DFT results

At the HSE06 level, CsKMn$_{2}$Cl$_{6}$ (C2/c, no. 15) shows a calculated band gap of 5.61 eV.
According to HSE06, CaCrH$_{5}$ (Pnma, no. 62) has a calculated band gap of 1.07 eV.
At the HSE06 level, NaDyNiWO$_{6}$ (P2$_{1}$, no. 4) (remark: 4f levels left out) shows a calculated band gap of 4.37 eV.
At the HSE06 level, NaLiPr$_{2}$Te$_{4}$ (P2/m, no. 10) (remark: 4f levels left out) shows a calculated band gap of 1.53 eV.
According to HSE06, Am$_{3}$TaO$_{6}$ (P2$_{1}$/c, no. 14) has a calculated band gap of 0.91 eV.
According to r2SCAN+rVV10, Ac$_{6}$CrGe$_{2}$S$_{14}$ (P1, no. 1) has a calculated band gap of 0.91 eV.
According to r2SCAN, Sc2HfPd5 (Pbam) has a calculated band gap of 0.00 eV.
According to HSE06, Fr$_{2}$RbInI$_{6}$ (Fm$\bar{3}$m, no. 225) has a calculated band gap of 2.44 eV.
According to r2SCAN, FeNiGa (P3m1, no. 156) has a calculated band gap of 0.00 eV.
At the HSE06 level, Sc$_{4}$Cr$_{2}$Si$_{3}$C$_{3}$ (C2/c, no. 15) shows a calculated band gap of 0.00 eV.
According to HSE06, Ba3InS4Cl (I4/mcm) has a calculated band gap of 3.86 eV.
According to HSE06, Tl$_{2}$CeBiSe$_{4}$ (P2/m, no. 10) has a calculated band gap of 1.00 eV.
At the HSE06 level, Ca$_{4}$FeGa$_{3}$O$_{10}$ (P2$_{1}$/c, no. 14) shows a calculated band gap of 3.68 eV.
According to HSE06, TiTa$_{3}$Se$_{6}$ (P6$_{3}$22, no. 182) has a calculated band gap of 0.10 eV.
According to HSE06, Ba$_{2}$CrZrO$_{6}$ (I4/mmm, no. 139) has a calculated band gap of 1.79 eV.
At the HSE06 level, Na$_{2}$CaWF$_{8}$ (Pmmm, no. 47) shows a calculated band gap of 3.29 eV.